Crystal  Symmetry  Theory  Result
RaSr$_{2}$F$_{6}$  I4/mmm  r2SCAN meta-GGA  m$_{e}$* (DOS) 0.60 m_0; electron effective density of states (Nc) at room temperature 1.2e+19 per cm³; energy of the next conduction band above the lowest one 1.32 eV; valence-band hole effective mass 4.9 m_0; valence band DOS mass 11 m_0; effective valence band density of states (300 K) 9.1e+20 per cm³
rubidium bromate (RbBrO$_{3}$)  R3m  r2SCAN meta-GGA  m$_{e}$* (DOS) 1.5 m_0; electron effective density of states (Nc) at room temperature 4.5e+19 per cm³; energy of the next conduction band above the lowest one 0.00 eV; valence-band hole effective mass 2.6 m_0; valence band DOS mass 2.9 m_0; effective valence band density of states (300 K) 1.2e+20 per cm³
YAB (YAl3(BO3)4)  R32  r2SCAN meta-GGA  m$_{e}$* (DOS) 7.2 m_0; electron effective density of states (Nc) at room temperature 4.9e+20 per cm³; energy of the next conduction band above the lowest one 0.35 eV; valence-band hole effective mass 40 m_0; valence band DOS mass 23 m_0; effective valence band density of states (300 K) 2.7e+21 per cm³
monoclinic Cs2PbPuO6  No. 12  r2SCAN meta-GGA  m$_{e}$* (DOS) 7.0 m_0; electron effective density of states (Nc) at room temperature 4.7e+20 per cm³; energy distance to the next-lowest conduction band with the same spin orientation 0.37 eV; separation between E$_{c}$↑ and E$_{c}$↓ 0.15 eV; valence-band hole effective mass 12 m_0; valence band DOS mass 10 m_0
NaBaBO$_{3}$  C2/m  r2SCAN meta-GGA  m$_{e}$* (DOS) 0.62 m_0; electron effective density of states (Nc) at room temperature 1.2e+19 per cm³; energy of the next conduction band above the lowest one 1.66 eV; valence-band hole effective mass 5.4 m_0; valence band DOS mass 6.0 m_0; effective valence band density of states (300 K) 3.7e+20 per cm³
CaGa$_{2}$Br$_{4}$  C2/m  r2SCAN+rVV10  m$_{e}$* (DOS) 1.7 m_0; electron effective density of states (Nc) at room temperature 5.6e+19 per cm³; energy of the next conduction band above the lowest one 0.76 eV; valence-band hole effective mass 1.0 m_0; valence band DOS mass 0.98 m_0; effective valence band density of states (300 K) 2.4e+19 per cm³
CoSbS  P213  r2SCAN meta-GGA  m$_{e}$* (DOS) 5.6 m_0; electron effective density of states (Nc) at room temperature 3.3e+20 per cm³; energy of the next conduction band above the lowest one 0.00 eV; valence-band hole effective mass 0.63 m_0; valence band DOS mass 3.1 m_0; effective valence band density of states (300 K) 1.4e+20 per cm³
Rb$_{3}$LiPa$_{3}$S$_{8}$  R$\bar{3}$m  r2SCAN+rVV10  m$_{e}$* (DOS) 15 m_0; electron effective density of states (Nc) at room temperature 1.5e+21 per cm³; energy distance to the next-lowest conduction band with the same spin orientation 0.00 eV; separation between E$_{c}$↑ and E$_{c}$↓ 0.22 eV; valence-band hole effective mass 11 m_0; valence band DOS mass 8.8 m_0
Mn$_{5}$Ti(PO$_{4}$)$_{6}$  P1  r2SCAN+U  m$_{e}$* (DOS) 1.4 m_0; electron effective density of states (Nc) at room temperature 4.3e+19 per cm³; energy distance to the next-lowest conduction band with the same spin orientation 0.20 eV; separation between E$_{c}$↑ and E$_{c}$↓ 0.78 eV; valence-band hole effective mass 3.3 m_0; valence band DOS mass 2.3 m_0
MnSO3  R-3  r2SCAN+U  m$_{e}$* (DOS) 12 m_0; electron effective density of states (Nc) at room temperature 1.1e+21 per cm³; energy distance to the next-lowest conduction band with the same spin orientation 0.00 eV; valence-band hole effective mass 4.8 m_0; valence band DOS mass 8.7 m_0; effective valence band density of states (300 K) 6.5e+20 per cm³
Sr$_{3}$Si$_{2}$As$_{4}$  C2/c  r2SCAN+rVV10  m$_{e}$* (DOS) 0.63 m_0; electron effective density of states (Nc) at room temperature 1.3e+19 per cm³; energy of the next conduction band above the lowest one 0.89 eV; valence-band hole effective mass 0.68 m_0; valence band DOS mass 0.93 m_0; effective valence band density of states (300 K) 2.2e+19 per cm³
La4Ti3O8S4  C2  r2SCAN meta-GGA  m$_{e}$* (DOS) 3.6 m_0; electron effective density of states (Nc) at room temperature 1.7e+20 per cm³; energy of the next conduction band above the lowest one 0.45 eV; valence-band hole effective mass 3.0 m_0; valence band DOS mass 3.1 m_0; effective valence band density of states (300 K) 1.4e+20 per cm³
Li$_{2}$MnVF$_{6}$  R3  r2SCAN+U  m$_{e}$* (DOS) 0.39 m_0; electron effective density of states (Nc) at room temperature 6.1e+18 per cm³; energy distance to the next-lowest conduction band with the same spin orientation 2.36 eV; separation between E$_{c}$↑ and E$_{c}$↓ 0.28 eV; valence band DOS mass 45 m_0; effective valence band density of states (300 K) 7.5e+21 per cm³
KCu$_{2}$TaSe$_{4}$  Ama2  r2SCAN+rVV10  m$_{e}$* (DOS) 2.9 m_0; electron effective density of states (Nc) at room temperature 1.3e+20 per cm³; energy of the next conduction band above the lowest one 0.00 eV; valence-band hole effective mass 1.2 m_0; valence band DOS mass 1.9 m_0; effective valence band density of states (300 K) 6.7e+19 per cm³
ordered Ga$_{0.5}$Al$_{0.5}$Se  I4/mcm  r2SCAN meta-GGA  m$_{e}$* (DOS) 0.33 m_0; electron effective density of states (Nc) at room temperature 4.8e+18 per cm³; energy of the next conduction band above the lowest one 2.60 eV; valence-band hole effective mass 0.45 m_0; valence band DOS mass 0.87 m_0; effective valence band density of states (300 K) 2e+19 per cm³
Cs$_{3}$Pb$_{2}$(CO$_{3}$)$_{3}$I  C2/m  r2SCAN meta-GGA  m$_{e}$* (DOS) 2.6 m_0; electron effective density of states (Nc) at room temperature 1.1e+20 per cm³; energy of the next conduction band above the lowest one 0.25 eV; valence-band hole effective mass 2.6 m_0; valence band DOS mass 3.4 m_0; effective valence band density of states (300 K) 1.5e+20 per cm³
Y$_{4}$C$_{3}$  I$\bar{4}$3d  r2SCAN meta-GGA  m$_{e}$* (DOS) 0.74 m_0; electron effective density of states (Nc) at room temperature 1.6e+19 per cm³; energy of the next conduction band above the lowest one 0.00 eV; valence-band hole effective mass 0.27 m_0; valence band DOS mass 0.65 m_0; effective valence band density of states (300 K) 1.3e+19 per cm³
CuMnO3  P-1  r2SCAN+U  m$_{e}$* (DOS) 1.0 m_0; electron effective density of states (Nc) at room temperature 2.5e+19 per cm³; energy distance to the next-lowest conduction band with the same spin orientation 0.53 eV; separation between E$_{c}$↑ and E$_{c}$↓ 1.91 eV; valence-band hole effective mass 2.3 m_0; valence band DOS mass 3.3 m_0
AgMgPO$_{4}$  P$\bar{1}$  r2SCAN meta-GGA  m$_{e}$* (DOS) 0.59 m_0; electron effective density of states (Nc) at room temperature 1.1e+19 per cm³; energy of the next conduction band above the lowest one 1.55 eV; valence-band hole effective mass 3.5 m_0; valence band DOS mass 3.2 m_0; effective valence band density of states (300 K) 1.4e+20 per cm³
Cm$_{2}$O$_{2}$S  P$\bar{3}$m1  r2SCAN meta-GGA  m$_{e}$* (DOS) 1.0 m_0; electron effective density of states (Nc) at room temperature 2.6e+19 per cm³; energy distance to the next-lowest conduction band with the same spin orientation 0.16 eV; valence-band hole effective mass 1.7 m_0; valence band DOS mass 3.1 m_0; effective valence band density of states (300 K) 1.4e+20 per cm³
LuAgP$_{2}$S$_{6}$  P$\bar{3}$1c  r2SCAN+rVV10  m$_{e}$* (DOS) 5.3 m_0; electron effective density of states (Nc) at room temperature 3.1e+20 per cm³; energy of the next conduction band above the lowest one 0.00 eV; valence-band hole effective mass 3.1 m_0; valence band DOS mass 7.7 m_0; effective valence band density of states (300 K) 5.3e+20 per cm³
Zn$_{3}$Mn$_{3}$(AsO$_{4}$)$_{4}$  P2$_{1}$/c  r2SCAN+U  m$_{e}$* (DOS) 0.38 m_0; electron effective density of states (Nc) at room temperature 5.9e+18 per cm³; energy distance to the next-lowest conduction band with the same spin orientation 0.81 eV; valence-band hole effective mass 39 m_0; valence band DOS mass 18 m_0; effective valence band density of states (300 K) 1.9e+21 per cm³
SrAl$_{2}$O(BO$_{3}$)$_{2}$  R$\bar{3}$c  r2SCAN meta-GGA  m$_{e}$* (DOS) 0.54 m_0; electron effective density of states (Nc) at room temperature 1e+19 per cm³; energy of the next conduction band above the lowest one 0.54 eV; valence-band hole effective mass 12 m_0; valence band DOS mass 17 m_0; effective valence band density of states (300 K) 1.8e+21 per cm³
magnesium thiogallate (MgGa$_{2}$S$_{4}$)  P$\bar{4}$2m  r2SCAN meta-GGA  m$_{e}$* (DOS) 0.25 m_0; electron effective density of states (Nc) at room temperature 3.2e+18 per cm³; energy of the next conduction band above the lowest one 0.56 eV; valence-band hole effective mass 1.4 m_0; valence band DOS mass 7.8 m_0; effective valence band density of states (300 K) 5.4e+20 per cm³